DFT results

With TASK, we obtain for C_Si near the 4H-SiC(11-20)/SiO2 interface (2.3 Å into the 4H-SiC from interface 1) (remark: one site in one model; one charge is only metastable; the same calculation in HSE06 missed its lab check) a (+1/0) charge transition level above the VBM of 4H-SiC of -0.59 eV.
With DFT (r2SCAN), we obtain for an O vacancy with added F near the Al2O3/4H-SiC(0001) interface (0.8 Å into a-Al2O3 from interface 1, Al2O3/4H-SiC(0001) (Si face)) (remark: one site in one model; one charge is only metastable; the glass itself may hold the carrier; includes a wider rearrangement of the stack; the same calculation in HSE06 missed its lab check) a (+1/0) charge transition level above the VBM of 4H-SiC of 3.17 eV.